First-principles data

* C₄H₄O₂ (P2₁), at 0.5 GPa: LDA calculated band gap 3.43 eV
* NaH₆PO₆ (P2₁2₁2₁), at 5 GPa: HSE06 calculated band gap 7.82 eV
* WMo₂Se₆ (P6̄m2), -3% biaxial strain in the (0001) plane: PBEsol+DMFT calculated band gap 0.99 eV
* Pt2Cu3Au3 (Pm), Pm order with 33% unlike pairs: EAM (force field) energy relative to the P2/m order with 67% unlike pairs 64.43 meV/atom
* NbCo₂Fe (P4/mmm): HSE06 (remark: not the ground state) net moment 1.65 μB/atom
* AgSbO₂ (R3̄m): GGA-PBEsol density of states within about 0.2 eV of the Fermi level 1.058 states/eV per atom, mean Fermi velocity 2.686 10⁵ m/s
* YSc₄Pt₅ (P4/mmm): MACE-MPA-0 (machine-learned potential) bulk modulus 127 GPa
* KAuCdTe₂ (P2/c): r²SCAN density 5.732 g/cm³, mean distance to the nearest neighbour 2.830 Å, lattice constant a 7.529 Å, lattice constant b 6.170 Å, lattice constant c 7.795 Å, β of the conventional cell 105.0 °